DFT results

1. ReMn2GeC (#123): r²SCAN density 9.91 g/cm³, energy above competing phases 228 meV/atom, cohesive energy 4.98 eV/atom, states at Fermi level 0.64 per eV per atom
2. CsAg (#109): r²SCAN density 3.80 g/cm³, energy above competing phases 186 meV/atom, cohesive energy 1.59 eV/atom
3. NiScAlS4 (#74): r2SCAN+rVV10 density 3.29 g/cm³, energy above competing phases 35 meV/atom, cohesive energy 4.95 eV/atom
4. Ta3Te5 (#12): r2SCAN+rVV10 density 9.27 g/cm³, energy above competing phases 14 meV/atom, cohesive energy 5.10 eV/atom, states at Fermi level 0.38 per eV per atom
5. YScAl2O6 (#26): r²SCAN density 4.83 g/cm³, energy above competing phases 41 meV/atom, cohesive energy 6.82 eV/atom
6. SiCO4 (#5): r2SCAN+rVV10 density 2.09 g/cm³, energy above competing phases 30 meV/atom, cohesive energy 6.18 eV/atom
7. Nb5N4 (#8): r²SCAN density 7.82 g/cm³, energy above competing phases 154 meV/atom, cohesive energy 6.79 eV/atom, states at Fermi level 0.29 per eV per atom
8. MgGa2TiO6 (P-3m1): r²SCAN density 4.03 g/cm³, energy above competing phases 150 meV/atom, cohesive energy 5.43 eV/atom
9. IrO(NO3)2 (#15): r2SCAN+rVV10 density 4.17 g/cm³, energy above competing phases 68 meV/atom, cohesive energy 4.09 eV/atom
10. Sr5Ru3 (#147): r²SCAN density 3.47 g/cm³, cohesive energy 3.38 eV/atom, states at Fermi level 0.83 per eV per atom
11. AgMg3Fe2O4(BO3)2 (#55): r2SCAN+U density 4.40 g/cm³, energy above competing phases 43 meV/atom
12. Cu8Al4CrGeO14 (#8): r²SCAN density 5.53 g/cm³, energy above competing phases 27 meV/atom, cohesive energy 5.15 eV/atom
13. BaFe2N2 (#72): r²SCAN density 5.15 g/cm³, energy above competing phases 27 meV/atom, cohesive energy 4.63 eV/atom
14. CuCdSi3As5 (#43): r2SCAN+rVV10 density 4.87 g/cm³, energy above competing phases 24 meV/atom, cohesive energy 3.63 eV/atom
15. VAg2As2 (#12): r2SCAN+rVV10 density 8.35 g/cm³, energy above competing phases 71 meV/atom, cohesive energy 3.69 eV/atom, states at Fermi level 0.26 per eV per atom
16. PbBeF6 (#11): r²SCAN density 5.04 g/cm³, energy above competing phases 30 meV/atom, cohesive energy 4.06 eV/atom
17. VWN3 (#14): r²SCAN density 9.39 g/cm³, cohesive energy 6.16 eV/atom, states at Fermi level 0.155 per eV per atom
18. ZrNiP (I41md): r2SCAN+rVV10 density 6.83 g/cm³, cohesive energy 6.07 eV/atom, states at Fermi level 0.66 per eV per atom
19. Au2HfO5 (#1): r²SCAN density 10.76 g/cm³, energy above competing phases 148 meV/atom, cohesive energy 4.79 eV/atom
20. YMoSe3 (#2): r2SCAN+rVV10 density 5.89 g/cm³, energy above competing phases 96 meV/atom, cohesive energy 5.03 eV/atom, states at Fermi level 0.14 per eV per atom
21. In5As3N2 (P21), no spin: r2SCAN+rVV10 density 6.10 g/cm³, cohesive energy 3.41 eV/atom, states at Fermi level 0.007 per eV per atom
22. BaRh2Ge2As4 (#140): r²SCAN density 7.27 g/cm³, energy above competing phases 181 meV/atom, cohesive energy 4.05 eV/atom, states at Fermi level 0.16 per eV per atom
23. Cu2RuO4 (#10): r²SCAN density 6.46 g/cm³, energy above competing phases 42 meV/atom, cohesive energy 4.55 eV/atom, states at Fermi level 0.19 per eV per atom
24. La5Sb4P (P63/mmc): r2SCAN+rVV10 density 6.00 g/cm³, energy above competing phases 83 meV/atom, cohesive energy 5.08 eV/atom, states at Fermi level 0.05 per eV per atom
25. La2AlWN5 (#1): r²SCAN density 6.69 g/cm³, energy above competing phases 75 meV/atom, cohesive energy 6.20 eV/atom
26. vanadium dioxide(M1) (#14): r²SCAN density 4.72 g/cm³, energy above competing phases 15 meV/atom, cohesive energy 6.07 eV/atom, states at Fermi level 0.42 per eV per atom [lab value: density 4.65 g/cm³ (monoclinic, X-ray density), cohesive energy 5.96 eV per atom (heats of formation)]
27. In2SbTe5 (I4/mmm): r2SCAN+rVV10 density 6.70 g/cm³, energy above competing phases 119 meV/atom, cohesive energy 2.76 eV/atom, states at Fermi level 0.37 per eV per atom
28. Sm2Cr2Co15 (#166): r²SCAN density 8.76 g/cm³, energy above competing phases 71 meV/atom, states at Fermi level 0.85 per eV per atom
29. Mg3SnO5 (Cmcm): r²SCAN density 4.97 g/cm³, cohesive energy 5.01 eV/atom
30. Ni11Sb (#164): PBEsol density 9.59 g/cm³, energy above competing phases 40 meV/atom, states at Fermi level 1.78 per eV per atom
31. NiTiTe4 (#164): r2SCAN+rVV10 density 6.82 g/cm³, energy above competing phases 2 meV/atom, cohesive energy 3.84 eV/atom, states at Fermi level 0.49 per eV per atom
32. NiZn2Al (#6): r²SCAN density 6.77 g/cm³, energy above competing phases 68 meV/atom, cohesive energy 3.09 eV/atom, states at Fermi level 0.34 per eV per atom